Computed values

When PbGeCSi (Pm) is calculated with WC (remark: doubtful), the density of states N(E) averaged over approximately E$_F$ ± 0.2 eV is 0.209 states/eV per atom.

We ran PBEsol on Ni$_2$TiSrSb$_2$ (R3m) and found that its density of states N(E) averaged over approximately E$_F$ ± 0.2 eV is 0.324 states/eV per atom.

We ran rev-vdW-DF2 on MoMnAs$_2$Cl$_2$ (Cm) (+2.4% equibiaxial strain in (001)) and found that its density of states N(E) averaged over approximately E$_F$ ± 0.2 eV is 0.531 states/eV per atom, its degree of spin polarisation around E$_F$ is -11.46 %, its largest on-site spin moment is 2.108 μB, its strain energy is 6.580 meV/atom and its mean in-plane normal stress in the tension-positive convention is 2.156 GPa.

When Ga$_3$N$_2$As (P3m1) is calculated with optB86b-vdW, the density of states N(E) averaged over approximately E$_F$ ± 0.2 eV is 0.112 states/eV per atom.